Relaxed structures from a DFT study of an ordered monolayer of the carboxylic acid C13H26O2 (R-COOH → RCOO* + H*, R = dodecyl, H* on a surface anion) on bare wurtzite ZnO(10-10)

They can include metastable forms, forms that only their symmetry keeps from distorting, and reference structures, such as a clean host or a free molecule. Many lattices were held, and may come from another functional. Learned potentials proposed many of the starting structures, and made any amorphous part.

A slab (26 C, 52 H, 28 O and 24 Zn atoms), relaxed in rev-vdW-DF2 with the first 24 atoms held:
130
Lattice="-6.4513 5.1962 0 -3.2257 -5.1962 0 0 0 48" pbc="T T F"
O -4.84 -3.225 1
O -8.066 1.972 1
O -4.84 1.972 1
Zn -8.07 0.163 1.344
Zn -4.844 0.163 1.344
Zn -1.618 0.163 1.344
Zn -3.227 -2.618 1.815
Zn -6.453 2.578 1.815
Zn -3.227 2.578 1.815
O -6.457 -0.655 1.964
O -3.231 -0.655 1.964
O -6.457 4.541 1.964
O -3.223 -3.256 3.765
O -6.449 1.941 3.765
O -3.223 1.941 3.765
Zn -6.452 -0.017 3.878
Zn -3.227 -0.017 3.878
Zn -6.452 5.179 3.878
Zn -4.836 -2.64 4.675
Zn -8.061 2.556 4.675
Zn -4.836 2.556 4.675
O -8.065 -0.666 4.758
O -4.839 -0.666 4.758
O -1.613 -0.666 4.758
O -4.85 -3.251 6.609
Zn -4.846 -0.032 6.643
Zn -1.614 -0.038 6.649
O -4.828 1.947 6.586
O -8.082 1.952 6.593
Zn -8.065 -0.032 6.653
Zn -6.45 2.576 7.532
Zn -3.239 -2.678 7.603
O -6.445 -0.67 7.591
O -3.234 -0.681 7.597
Zn -3.236 2.546 7.603
O -6.458 4.568 7.626
Zn -3.224 -0.014 9.43
O -6.455 1.912 9.377
O -3.236 -3.241 9.541
Zn -6.546 -0.06 9.478
O -3.248 1.943 9.516
Zn -9.583 -0.052 9.551
O -4.829 -0.7 10.413
O -1.623 -0.667 10.406
Zn -8.012 2.523 10.413
Zn -4.855 -2.738 10.54
O -8.043 -0.705 10.479
Zn -4.907 2.585 10.477
H -4.863 -0.262 11.3
H -1.706 -0.336 11.398
O -5.354 1.457 12.102
O -7.554 2.018 12.254
O -5.167 -2.888 12.449
C -6.519 1.403 12.655
O -2.001 0.065 12.801
C -2.155 1.258 13.175
H -7.169 -0.398 13.525
C -6.674 0.529 13.878
H -5.674 0.252 14.247
H -3.723 1.878 14.424
H -8.505 1.449 14.554
C -2.681 1.533 14.573
H -4.879 -1.77 14.653
H -6.709 3.202 14.679
C -7.51 1.207 14.966
H -2.725 0.581 15.127
C -5.133 -2.589 15.347
C -6.849 2.477 15.505
H -4.172 -3.007 15.699
H -7.665 0.491 15.793
H -5.838 2.228 15.885
H -2.195 -1.761 16.224
H -6.919 -1.7 16.169
H -0.331 -0.086 16.43
C -5.927 -2.036 16.532
H -4.995 -0.086 16.49
C -7.655 3.14 16.62
C -5.232 -0.87 17.236
C -6.967 4.362 17.226
H -6.131 -2.844 17.262
H -7.851 2.4 17.421
H -4.258 -1.208 17.638
H -5.969 4.067 17.607
H -7.058 0.034 17.971
H -2.307 0.123 17.972
H -3.641 -3.425 18.22
H -5.204 1.728 18.211
C -6.062 -0.253 18.363
C -1.317 -0.191 18.358
C -3.846 -4.187 18.997
C -5.401 0.972 18.997
H -6.251 -1.015 19.143
H -1.522 -0.952 19.137
H -2.857 -4.501 19.384
H -4.409 0.686 19.397
H -5.642 -3.237 19.743
H -7.217 1.91 19.708
H -3.75 -1.591 19.993
H -5.335 3.575 19.973
C -4.653 -3.551 20.13
C -6.231 1.609 20.112
C -3.957 -2.35 20.772
C -5.556 2.821 20.755
H -6.441 0.851 20.891
H -1.632 0.882 20.906
H -2.968 -2.666 21.157
H -4.575 2.515 21.169
H -0.911 -1.403 21.444
H -5.753 -1.399 21.521
H -3.876 0.258 21.714
H -8.691 0.227 21.76
C -4.758 -1.703 21.902
C -6.389 3.468 21.861
C -8.925 -0.538 22.527
C -4.057 -0.487 22.51
H -6.625 2.708 22.631
H -4.952 -2.452 22.695
H -7.949 -0.866 22.937
H -3.058 -0.792 22.874
H -1.048 0.427 23.232
H -5.836 0.489 23.31
C -3.3 -5.093 23.643
H -2.385 -3.114 23.553
C -4.84 0.161 23.651
H -4.317 1.044 24.053
C -2.599 -3.901 24.295
H -6.757 4.535 24.408
H -4.991 -0.548 24.482
H -8.09 0.993 24.744
H -3.214 -3.452 25.091

A slab (13 C, 26 H, 18 O and 16 Zn atoms), relaxed in rev-vdW-DF2 with the first 16 atoms held:
73
Lattice="-3.2257 5.1962 0 -3.2257 -5.1962 0 0 0 48" pbc="T T F"
O -4.84 1.972 1
O -1.615 1.972 1
Zn -4.844 0.163 1.344
Zn -1.618 0.163 1.344
Zn -3.227 -2.618 1.815
Zn -3.227 2.578 1.815
O -3.231 -0.655 1.964
O -3.231 4.541 1.964
O -3.223 -3.255 3.765
O -3.223 1.941 3.765
Zn -3.227 -0.017 3.878
Zn -3.227 5.179 3.878
Zn -4.836 2.556 4.675
Zn -1.61 2.556 4.675
O -4.839 -0.666 4.758
O -1.613 -0.666 4.758
Zn -1.62 -0.036 6.647
O -1.598 1.948 6.597
O -4.847 1.953 6.594
Zn -4.837 -0.029 6.651
Zn -3.225 2.574 7.54
Zn -3.219 -2.67 7.618
O -3.233 -0.682 7.59
O -3.224 4.565 7.615
O -3.222 1.927 9.4
Zn -3.132 -0.051 9.462
Zn -0.113 -0.035 9.512
O -3.217 -3.243 9.56
O -4.843 -0.666 10.395
Zn -1.65 2.519 10.423
O -1.634 -0.694 10.483
Zn -4.772 2.591 10.497
H -4.811 -0.21 11.275
O -4.329 1.398 12.098
O -2.189 2.114 12.287
C -3.137 1.319 12.588
H -0.844 -0.192 12.978
H -3.297 -0.721 13.159
C -2.867 0.208 13.579
C -1.39 0.023 13.915
H -0.982 0.974 14.299
H -5.533 -1.452 14.385
H -1.51 -2.054 14.53
H -3.467 0.417 14.486
C -1.141 -1.089 14.932
C -2.887 3.982 15.297
H -5.747 -0.228 15.648
H -3.764 -2.596 15.81
H -1.731 -0.896 15.85
H -2.973 1.946 16.032
C -2.602 2.934 16.371
C -4.346 -2.378 16.726
H -3.981 -1.397 17.091
H -5.219 1.378 17.247
H -3.181 3.172 17.284
H -1.197 0.768 17.413
C -4.059 -3.447 17.779
C -2.582 -3.566 18.151
H -2.208 -2.58 18.489
H -3.481 0.209 18.705
H -1.424 1.966 18.69
H -5.936 -0.394 18.897
C -5.546 0.587 19.236
C -4.073 0.437 19.613
H -3.688 1.405 19.99
H -2.904 -4.349 20.14
H -1.739 -1.034 20.156
H -4.212 -1.614 20.276
C -3.828 -0.65 20.661
C -2.355 -0.799 21.04
H -1.961 0.136 21.473
H -4.425 -0.424 21.564
H -2.203 -1.602 21.778

A slab (13 C, 26 H, 18 O and 16 Zn atoms), relaxed in rev-vdW-DF2 with the first 16 atoms held:
73
Lattice="6.4513 0 0 0 5.1962 0 0 0 48" pbc="T T F"
O 1.611 1.972 1
O 4.837 1.972 1
Zn 1.607 0.163 1.344
Zn 4.833 0.163 1.344
Zn 3.224 2.578 1.815
Zn 6.45 2.578 1.815
O 3.22 4.541 1.964
O 6.446 4.541 1.964
O 0.003 1.941 3.765
O 3.228 1.941 3.765
Zn 3.225 5.179 3.878
Zn 6.45 5.179 3.878
Zn 1.616 2.556 4.675
Zn 4.841 2.556 4.675
O 1.612 4.53 4.758
O 4.838 4.53 4.758
O 1.59 1.947 6.592
O 4.873 1.945 6.603
Zn 1.596 5.164 6.647
Zn 4.859 5.155 6.653
Zn 3.227 2.543 7.524
Zn 0.013 2.544 7.638
O 0.012 4.537 7.641
O 3.218 4.528 7.562
O 3.22 1.916 9.395
Zn 3.303 5.138 9.436
Zn 6.365 5.154 9.535
O 0.028 1.943 9.574
Zn 4.797 2.623 10.41
O 4.81 4.535 10.441
Zn 1.685 2.444 10.515
O 1.616 4.446 10.458
H 1.682 4.936 11.32
O 2.138 1.32 12.137
O 4.279 2.037 12.262
C 3.358 1.232 12.58
H 5.606 4.8 12.788
H 3.183 4.385 13.161
C 3.666 0.106 13.544
C 5.16 5.074 13.761
H 0.931 3.404 14.007
H 5.637 0.826 14.064
H 3.15 0.333 14.497
H 4.964 3.048 14.497
C 5.455 3.991 14.796
C 0.501 3.748 14.97
H 1 4.711 15.201
H 2.84 2.322 15.368
H 0.399 1.75 15.794
H 5.016 4.274 15.774
C 0.831 2.733 16.062
C 2.328 2.575 16.317
H 2.754 3.549 16.628
H 4.662 1.062 16.723
H 0.334 3.031 17.006
H 2.225 0.547 17.062
C 2.649 1.522 17.375
C 4.142 1.357 17.655
H 4.573 2.336 17.94
H 6.422 5.008 18.085
H 2.128 1.781 18.317
H 3.964 4.562 18.479
C 4.43 0.333 18.752
C 5.917 0.112 19.024
H 6.386 1.069 19.323
H 1.753 3.755 19.455
H 3.931 0.652 19.687
H 5.72 3.299 19.793
C 6.182 4.256 20.101
C 1.22 4.046 20.375
H 1.689 4.972 20.744
H 5.668 4.553 21.034
H 1.392 3.259 21.127

A slab (13 C, 26 H, 18 O and 16 Zn atoms), relaxed in rev-vdW-DF2 with the first 16 atoms held:
73
Lattice="-3.2257 5.1962 0 -3.2257 -5.1962 0 0 0 48" pbc="T T F"
O -4.84 1.972 1
O -1.615 1.972 1
Zn -4.844 0.163 1.344
Zn -1.618 0.163 1.344
Zn -3.227 -2.618 1.815
Zn -3.227 2.578 1.815
O -3.231 -0.655 1.964
O -3.231 4.541 1.964
O -3.223 -3.255 3.765
O -3.223 1.941 3.765
Zn -3.227 -0.017 3.878
Zn -3.227 5.179 3.878
Zn -4.836 2.556 4.675
Zn -1.61 2.556 4.675
O -4.839 -0.666 4.758
O -1.613 -0.666 4.758
Zn -1.612 -0.036 6.647
O -1.633 1.948 6.597
O -4.835 1.951 6.593
Zn -4.847 -0.031 6.652
Zn -3.231 -2.622 7.537
O -3.233 -0.631 7.617
Zn -3.238 2.526 7.616
O -3.224 4.514 7.592
O -3.245 -3.271 9.397
Zn -0.109 -0.053 9.464
Zn -3.128 -0.036 9.516
O -3.25 1.951 9.558
O -4.85 -0.666 10.401
Zn -1.59 2.514 10.42
Zn -1.694 -2.608 10.492
O -1.605 -0.696 10.484
H -4.883 -0.222 11.285
O -5.372 1.42 12.109
O -4.297 -3.083 12.289
C -3.328 -3.84 12.622
H -2.18 -0.5 12.97
H -2.94 4.641 13.491
C -0.337 0.33 13.71
C -1.806 -0.044 13.905
H -2.396 0.877 14.054
H -3.95 -1.75 14.448
H -3.144 -4.437 14.643
H -1.485 -1.942 14.909
C -2.024 -0.99 15.085
C -3.504 -1.278 15.343
H -4.04 -0.316 15.472
H -2.41 2.211 15.896
H -1.576 -0.551 15.999
H -3.18 -3.102 16.469
C -3.752 -2.158 16.568
C -2.003 2.715 16.795
H -2.573 3.66 16.893
H -4.122 0.981 17.358
H -3.343 -1.658 17.469
H -1.673 0.903 17.933
C -2.252 1.843 18.025
C -3.727 1.508 18.248
H -4.309 2.447 18.323
H -5.845 -0.204 18.83
H -1.853 2.355 18.922
H -3.388 -0.283 19.413
C -3.972 0.655 19.492
C -5.444 0.313 19.723
H -2.803 -3.948 19.82
H -1.109 -1.448 20.302
H -3.577 1.183 20.382
H -5.083 -1.488 20.863
C -5.678 -0.559 20.958
C -0.699 -0.907 21.172
H -1.305 0.004 21.307
H -5.284 -0.037 21.849
H -4.07 3.654 22.06
